{"compound": "m-hafnium(IV) oxide", "system": "nearest-neighbor Hᵢ–Sc_Hf pair, charge -1, spin 1/2, about C1 symmetry, nucleus: Hf with 7 O at 2.04 to 2.26 Å, 5.79 Å from the atom with the most spin", "method": "r²SCAN on HSE06 geometries", "remark": "hardly checked against measurements for such a metal; this charge is never the stable one; the orbital term is left out, and may be large; the isotropic part lacks core polarization", "A_iso(¹⁷⁷Hf) [MHz]": 20.8, "¹⁷⁷Hf dipolar HFC A_dip (A∥ = A_iso + 2A_dip) [MHz]": -0.46}